Calculations on tetragonal RbTlS₂ [I4/mcm, no. 140] (carriers: electrons) with a model fitted to full electron-phonon transport (PBEsol, on bands fitted to HSE06's) yield an n-type PF_max (averaged over directions, model fitted to full electron-phonon matrix elements) of 3.0 μW/(cm K²).

Calculations on trigonal Pb₂TeI₂ [P3m1, no. 156] (carriers: electrons) with a model fitted to full electron-phonon transport (PBEsol, on bands fitted to HSE06's, with spin-orbit coupling) yield an n-type PF_max (averaged over directions, model fitted to full electron-phonon matrix elements) of 5.9 μW/(cm K²).

Calculations on trigonal Pb₃TeI₃Cl [P-3m1, no. 164] (carriers: electrons) with a model fitted to full electron-phonon transport (PBEsol, on bands fitted to HSE06's, with spin-orbit coupling) yield an n-type PF_max (averaged over directions, model fitted to full electron-phonon matrix elements) of 2.4 μW/(cm K²).

With a model fitted to full electron-phonon transport (PBEsol, on bands fitted to HSE06's), we obtain for hexagonal RbInO₂ [P6₃/mmc, no. 194] (carriers: electrons) an n-type PF_max (averaged over directions, model fitted to full electron-phonon matrix elements) of 2.9 μW/(cm K²).

With a model fitted to full electron-phonon transport (PBEsol, on bands fitted to HSE06's), we obtain for hexagonal LiBaP [P6₃/mmc, no. 194] (carriers: electrons) an n-type PF_max (averaged over directions, model fitted to full electron-phonon matrix elements) of 14 μW/(cm K²).

With a model fitted to full electron-phonon transport (PBEsol, on bands fitted to HSE06's), we obtain for tetragonal BeNH [P4/nmm, no. 129] (carriers: electrons) an n-type PF_max (averaged over directions, model fitted to full electron-phonon matrix elements) of 24 μW/(cm K²).

With a model fitted to full electron-phonon transport (PBEsol, on bands fitted to HSE06's), we obtain for rhombohedral LiSmS₂ [R-3m, no. 166] (carriers: both) an n-type PF_max (averaged over directions, model fitted to full electron-phonon matrix elements) of 10 μW/(cm K²) and a highest direction-averaged hole power factor (PF), modeled by a fit to full matrix elements of 3.8 μW/(cm K²).

Calculations on trigonal GaSe [P-3m1, no. 164] (carriers: electrons) with a model fitted to full electron-phonon transport (PBEsol, on bands fitted to HSE06's) yield an n-type PF_max (averaged over directions, model fitted to full electron-phonon matrix elements) of 7.1 μW/(cm K²).